{"compound": "Na2CaMnF6", "space_group": "R3", "method": "r2SCAN+U", "shortest Mn–F distance [Å]": 2.11, "shortest Ca–F distance [Å]": 2.22, "shortest Na–F distance [Å]": 2.24}